DFT results

Task: estimate the r2SCAN molecular dynamics result for one impact of a neutral 25 eV Kr atom on initially bare Si(100), with buckled dimers (p(2×2)), after adding 13.5 F per nm² (incident along the normal, on a line that passes 0.72 Å from F 1.0 Å above the top and 1.81 Å from Si 0.2 Å below the top, slab at 0 K) (remark: the total energy wasn't well conserved; one trajectory, not a mean).
Answer: E_kin of the remaining atoms at the final time step (700 fs) 4.05 eV, ΔPE at the last time step (700 fs) 6.97 eV and energy extracted by the damping forces emulating the rest of the solid over the whole 700 fs run 12.42 eV

Q: What does r2SCAN molecular dynamics give for one impact of a neutral 5 eV O atom on rearranged form of bare β-Si3N4(0001) (incident along the normal, on a line that passes 1.78 Å from N 0.8 Å below the top and 0.46 Å from Si 1.9 Å below the top, slab at 0 K) (remark: the total energy wasn't well conserved; one trajectory, not a mean)?
A: The E_kin of the remaining atoms at the final time step (241 fs) is 2.30 eV, the ΔPE at the last time step (241 fs) is -0.97 eV and the energy extracted by the damping forces emulating the rest of the solid over the whole 241 fs run is 3.97 eV.